Calculated properties

We ran HSE06 on r2SCAN+rVV10 geometries on monoclinic (P21/c) HfO2 with Y on 12.5% of the cation sites, Ge on 6.25% of the cation sites and compensating vacancies on 3.12% of the O sites (stress-free, one quasi-random Hf26Y4Ge2O62 cell) (remark: not checked against measurements) and found that its calculated energy gap (counting any defect levels) is 5.31 eV.
When an O atom (bonded to 1 In and 2 Ga; 2.76 Å from the defect) at interstitial H (charge -1; as a hydroxyl; nearest metals Ga at 2.3 Å, Zn at 2.3 Å, In at 2.6 Å, Ga at 2.8 Å and Ga at 3.0 Å) in amorphous oxide with a metal composition of In:Ga:Zn = 1:2:1 is calculated with HSE06 on r2SCAN geometries (remark: such values missed their lab check; a learned potential made the glass; it may ionize in a larger cell; metals trap two of the electrons, and in HSE06 such forms are almost never as stable as charge +1), the ¹⁷O quadrupolar coupling constant C_Q is 6.80 MHz.